DFT results

| formula | space group | system | method | remark | result |
|---|---|---|---|---|---|
| cubic CoSi2 (cobalt disilicide) | No. 225 | interstitial tantalum | RPBE | not checked against measurements | formation energy relative to the most stable Ta site in the extreme Co-rich limit, where a native defect has zero formation energy 0.06 eV; formation energy relative to the most stable Ta site in the extreme Si-rich limit, where a native defect has zero formation energy 0.00 eV; relative formation energy of Ta (most stable site = 0) at chemical potentials midway between the two limits 0.00 eV |
| CuAl2 | I4/mcm | Ta on Al's site | DFT-PBEsol | not checked against measurements | formation energy relative to the most stable Ta site in the extreme Cu-rich limit, where a native defect has zero formation energy 0.00 eV; formation energy relative to the most stable Ta site in the extreme Al-rich limit, where a native defect has zero formation energy 0.00 eV; relative formation energy of Ta (most stable site = 0) at chemical potentials midway between the two limits 0.00 eV |
| TiSi2 | Fddd | Ta on Ti's site, with a the shortest axis and c the longest | RPBE | not checked against measurements | formation energy relative to the most stable Ta site in the extreme Ti-rich limit, where a native defect has zero formation energy 0.00 eV; formation energy relative to the most stable Ta site in the extreme Si-rich limit, where a native defect has zero formation energy 0.00 eV; relative formation energy of Ta (most stable site = 0) at chemical potentials midway between the two limits 0.00 eV |
| cubic NiAl (nickel monoaluminide) | No. 221 | tantalum replacing nickel | DFT-r2SCAN | not checked against measurements | formation energy relative to the most stable Ta site in the extreme Ni-rich limit, where a native defect has zero formation energy 2.78 eV; formation energy relative to the most stable Ta site in the extreme Al-rich limit, where a native defect has zero formation energy 0.73 eV; relative formation energy of Ta (most stable site = 0) at chemical potentials midway between the two limits 1.76 eV |